ordered Ge0.125Si0.875 (C2/m, monoclinic), V_Ge (q = 0) defect, 32-atom cell, Ge-rich / LAK (remark: doubtful: it includes the strain energy of another functional's geometry) / E_form: 3.5 eV
rutile-type ZnF2, V_Zn (q = 0) defect, 24-atom cell, F-rich / r²SCAN / E_form: 0.9 eV